the aqueous cleavage of the Si-H bond of SiH(SiH3)F-H (a cluster model of silicon) by water (3 further explicit waters, in pure water, associative path) was studied in ωB97M-V/C-PCM//B3LYP-D4 (remark: this method missed its lab check), where its Δ‡G at 25 °C (greatest increase from the reactants or any preceding local minimum) equals 78.7 kJ mol⁻¹ and its log10 of the Eyring rate constant per bond (s⁻¹) in pure water at 25 °C equals -1.0.

The reaction Y(hfac)2* + F* → YF(hfac)2(g) at the added Y atom (originally bonded to 6 F) on YF₃(010) with one added YF₃ unit (1.66 nm² cell) was studied in ωB97M-V//r²SCAN+rVV10 (remark: not checked against measurements), where its desorption energy of the etching product equals 2.90 eV.

Interstitial Cu in Zn4SeS3 (P-43m) (an ordered alloy) was studied in HSE06 + a hydrogenic model with r²SCAN's band mass (remark: a lower state may be missing; less sure for a partly filled d or f shell; the host's gap may be too narrow; this method missed its lab check), where its (0/+) defect level above the top of the valence band equals 3.00 eV and its (0/+) defect level below the bottom of the conduction band equals 0.03 eV.

interstitial H in amorphous SnO2 (156-atom sample no. 2, Fermi level at the conduction band minimum, against ½H2) was studied in r2SCAN meta-GGA (remark: a learned potential made the glass; the activation energy is too high, to judge by measurements on In-Ga-Zn oxides), where its E_form,min + E_mig (long-range), charge +1 equals -0.45 eV.

aqueous-phase scission of the scandium–nitrogen bond in Sc(OH)F(H₂O)-NHSc(OH)₂(H₂O) (a molecular model for ScN) by the F⁻ ion (3 further explicit waters, etchant at 1 mol/L, a path on which the metal first binds the new group) was studied in PBE0-D3(BJ)/SMD//B3LYP-D4 (remark: this method missed its lab check; the change with temperature is unreliable; the metal has fewer neighbors than in many solids, so may react far more easily than its film; the metal may hold too few waters; ωB97M-V's barriers on metals are below measured ones; forms with a further bridge, which can be much lower, were left out), where its log10 of the per-bond transition state theory rate in s⁻¹ at 80 °C in 1 M etchant equals 5.3.

Within rev-vdW-DF2, Al(C₂H₅)I adsorbed on Al-terminated D023-ZrAl₃(110) (remark: some starts fell apart, so it may be short-lived) is found to have a shortest Al–Zr bond length between adsorbate and surface of 2.78 Å, a nearest-neighbour distance from adsorbate Al to surface Al of 2.89 Å, a shortest I–Al bond length between adsorbate and surface of 2.75 Å, an Al-C bond length of the adsorbed species of 1.99 Å, a longest intra-adsorbate C-H bond length of 1.11 Å and an intramolecular C–C bond length of the adsorbed species of 1.54 Å.

an intermediate of the gas-phase ligand exchange Sc(acac)3 + BH3 → ScH(acac)2 + BH2OC(CH3)(CHC(CH3)(O)) (singlet, with both the old and the new bonds; acac: acetylacetonate) was studied in PBE0-D3(BJ)//ωB97X-D3(BJ) (remark: not checked against measurements), where its ΔH_298 with respect to the isolated reactants equals -95.6 kJ mol⁻¹.

The recoil ejection of Br from the surface of initially adsorbate-free Cu(110) slab with Br added at an areal density of 5.6 nm⁻² (kick along the outward normal to the Br atom, which has 2 Br-Cu bonds to the surface and is outermost, 0.72 nm² cell at 0 K) was studied in r²SCAN molecular dynamics (remark: this method missed its lab check on differences between elements' cohesive energies; may be off, as the trajectory didn't conserve energy well; from the kinematics of one elastic head-on hit from behind, so not a sputtering threshold), where its kinematic minimum of the He ion energy for producing the threshold recoil equals 21.1 eV, its kinematic minimum of the Ne ion energy for producing the threshold recoil equals 5.96 eV, its kinematic minimum of the Ar ion energy for producing the threshold recoil equals 4.32 eV, its kinematic minimum of the Kr ion energy for producing the threshold recoil equals 3.84 eV, its kinematic minimum of the Xe ion energy for producing the threshold recoil equals 4.08 eV and its electron beam energy at the knock-on threshold equals 125 keV.

Within PBEsol on r²SCAN geometries, interstitial Ta in amorphous In₂O₃ (charge +5, mean over cells) (remark: not checked against measurements; a learned potential made the glass; a saddle is unconfirmed; a lower path may be missing) is found to have a diffusion barrier for 10 Å of travel starting at the global-minimum site of 6.98 eV.

Within r2SCAN meta-GGA, an O atom (bonded to 3 In; 2.89 Å from the defect) at interstitial H (charge -1; as H on metal; nearest metals In at 1.8 Å, In at 2.6 Å, In at 2.9 Å, In at 3.0 Å and In at 3.1 Å) in amorphous InGaZnO_x (In/Ga/Zn molar ratio 10/1/1) (remark: such values missed their lab check; a learned potential made the glass; the structure isn't a minimum in HSE06; usually not the lowest form at this charge; the sign means little, as η is near 1) is found to have a ¹⁷O quadrupolar coupling constant C_Q of -5.35 MHz and an EFG tensor asymmetry of 0.98.

Within r²SCAN+rVV10, a metal-ferroelectric-metal stack of (001)-oriented P4mm BaTiO₃ and Pt(001) electrodes at zero bias (17 cation planes thick, ending in BaO, fcc Pt strained to fit the film, abrupt single-domain model, with La in place of all the outermost cations at its top interface, polarized away from the top interface, at the interface that the polarization points away from) (remark: not checked against measurements) is found to have an interface distance d from the film's terminal cations to the electrode's first atomic layer of 2.71 Å, an electrode rumpling (first atomic layer) of 0.00 Å, an areal charge density σ of the nearer electrode half from Bader analysis of -2.49 e/nm², a mean O Bader charge (outermost O sites of the film) of -1.27 e and a largest outward offset of the film's O from its terminal cation layer of 0.04 Å.

A complex of a F interstitial defect and Cl replacing C (Fᵢ–Cl_C) in 4H-SiC (4H polytype, charge -1, spin 1/2, on the hexagonal site of C, about C1 symmetry, nucleus: Si with 4 C at 1.85 to 1.88 Å, 2.65 Å from the atom with the most spin) was studied in HSE06 hybrid DFT (remark: the isotropic part lacks core polarization), where its ²⁹Si principal hyperfine coupling constant (smallest in magnitude) equals -42.2 MHz, its intermediate-magnitude principal value of the ²⁹Si hyperfine tensor equals -42.6 MHz and its largest-magnitude principal component of A(²⁹Si) equals -46.3 MHz.